compound  space group  case  theory  remark  result
monoclinic BrIn4SSe2  Cm, #8  -  MACE-MPA-0 (machine-learned potential)  without LO-TO splitting  highest Γ-point phonon frequency 270 cm^-1
trigonal Cu2CdSnO4 (copper cadmium tin oxide)  P-3m1, #164  5 GPa  DFT-r2SCAN  -  DOS at E_F 0.287 states/eV per atom; highest spin magnetic moment among all atomic sites 0.179 μ_B